Compound & Space group & Functional & Result \\
\hline
hexagonal bromide of Millon's base & - & r²SCAN+rVV10 & minimum mercury–nitrogen bond distance d$_{min}$ 2.03 angstrom; minimum mercury–bromine bond distance d$_{min}$ 3.32 angstrom \\
Sr$_3$Ni$_2$As$_3$ & Cmcm, #63 & r²SCAN & minimum nickel–arsenic bond distance d$_{min}$ 2.38 angstrom; minimum strontium–arsenic bond distance d$_{min}$ 3.02 angstrom \\
Cu2HgS & I-42d & r²SCAN & minimum copper–sulfur bond distance d$_{min}$ 2.15 angstrom; minimum copper–mercury bond distance d$_{min}$ 2.79 angstrom \\
CsNaThBr$_6$ & P$\bar{3}$1c, #163 & r²SCAN+rVV10 & minimum thorium–bromine bond distance d$_{min}$ 2.85 angstrom; minimum sodium–bromine bond distance d$_{min}$ 2.94 angstrom; minimum cesium–bromine bond distance d$_{min}$ 3.55 angstrom \\
La$_2$GeB$_2$O$_8$ & Pbcn, #60 & r²SCAN & minimum boron–oxygen bond distance d$_{min}$ 1.43 angstrom; minimum germanium–oxygen bond distance d$_{min}$ 1.73 angstrom; minimum lanthanum–oxygen bond distance d$_{min}$ 2.38 angstrom \\
Fe$_2$Al & I4/mmm, #139 & r²SCAN & Fe–Fe nearest-neighbor distance 2.46 angstrom; minimum iron–aluminum bond distance d$_{min}$ 2.57 angstrom \\
Ba$_2$Pt$_4$SnGe$_3$ & P$\bar{4}$m2, #115 & r²SCAN & minimum platinum–germanium bond distance d$_{min}$ 2.58 angstrom; minimum platinum–tin bond distance d$_{min}$ 2.67 angstrom; minimum barium–platinum bond distance d$_{min}$ 3.42 angstrom \\
K$_3$SrCe$_2$O$_6$ & C2/m, #12 & r²SCAN+U & minimum cerium–oxygen bond distance d$_{min}$ 2.35 angstrom; minimum strontium–oxygen bond distance d$_{min}$ 2.54 angstrom; minimum potassium–oxygen bond distance d$_{min}$ 2.73 angstrom \\
Rb$_3$Pa$_2$H$_2$O$_5$ & I4/mmm, #139 & r²SCAN & minimum protactinium–oxygen bond distance d$_{min}$ 2.20 angstrom; minimum protactinium–hydrogen bond distance d$_{min}$ 2.36 angstrom; minimum rubidium–hydrogen bond distance d$_{min}$ 2.98 angstrom; minimum rubidium–oxygen bond distance d$_{min}$ 3.03 angstrom \\
Sr2PdCuGa4 & Amm2 & r²SCAN & minimum copper–gallium bond distance d$_{min}$ 2.48 angstrom; minimum palladium–gallium bond distance d$_{min}$ 2.58 angstrom; minimum strontium–palladium bond distance d$_{min}$ 3.13 angstrom; minimum strontium–copper bond distance d$_{min}$ 3.14 angstrom \\
La5Ir2Zn5 & C2/m & r²SCAN & minimum iridium–zinc bond distance d$_{min}$ 2.58 angstrom; Zn–Zn nearest-neighbor distance 2.70 angstrom; minimum lanthanum–iridium bond distance d$_{min}$ 2.88 angstrom; minimum lanthanum–zinc bond distance d$_{min}$ 3.05 angstrom \\
K$_2$TlAs & P2$_1$/m, #11 & r²SCAN+rVV10 & minimum thallium–arsenic bond distance d$_{min}$ 2.81 angstrom; minimum potassium–arsenic bond distance d$_{min}$ 3.37 angstrom \\
LiMg2Ag & Fm-3m & r²SCAN & minimum lithium–magnesium bond distance d$_{min}$ 2.88 angstrom; minimum magnesium–silver bond distance d$_{min}$ 2.88 angstrom \\
C$_{12}$H$_{13}$NOS & P2$_1$, #4 & r²SCAN+rVV10 & minimum carbon–hydrogen bond distance d$_{min}$ 1.08 angstrom; minimum carbon–oxygen bond distance d$_{min}$ 1.21 angstrom; minimum carbon–nitrogen bond distance d$_{min}$ 1.36 angstrom; C–C nearest-neighbor distance 1.39 angstrom; minimum carbon–sulfur bond distance d$_{min}$ 1.64 angstrom \\
C$_{10}$H$_7$ClN$_4$ & P$\bar{1}$, #2 & r²SCAN+rVV10 & minimum carbon–hydrogen bond distance d$_{min}$ 1.08 angstrom; minimum carbon–nitrogen bond distance d$_{min}$ 1.30 angstrom; N–N nearest-neighbor distance 1.36 angstrom; C–C nearest-neighbor distance 1.38 angstrom; minimum carbon–chlorine bond distance d$_{min}$ 1.82 angstrom \\
La5Mg2Mn3O15 & P-1 & r²SCAN+U & minimum manganese–oxygen bond distance d$_{min}$ 1.90 angstrom; minimum magnesium–oxygen bond distance d$_{min}$ 2.03 angstrom; minimum lanthanum–oxygen bond distance d$_{min}$ 2.42 angstrom \\